Simulation summary

Formula  Symmetry  Method  Result
IrCa3  Pnma  r²SCAN  single-crystal elastic constant C44 19.1 GPa; single-crystal elastic constant C55 27.0 GPa; single-crystal elastic constant C66 28.0 GPa
MgK2Cl3F  Immm  r²SCAN  E(VB) − E(VB−1) 0.03 eV
IrSbSe  P21/c  r²SCAN shifted to the HSE06 gap  calculated E_onset − Eg 0.81 eV; optical absorption edge at 10 μm⁻¹ (direct transitions only) 2.21 eV; direct-transition absorption coefficient α(589 nm) 5.4 per μm; η_max of an ideal 0.5 μm thick solar cell (direct transitions only) 12.9 %
Ac2NI3  C2/m  r²SCAN+rVV10  formation energy per atom -1.8 eV per atom